First-principles data

Compound	Symmetry	Method	Bader partial charge averaged over Sc sites [e]	Bader partial charge averaged over Co sites [e]	Bader partial charge averaged over Ga sites [e]	Bader partial charge averaged over Ge sites [e]
Sc2Co4GaGe3	P-4m2	r²SCAN	1.64	-0.52	0.06	-0.42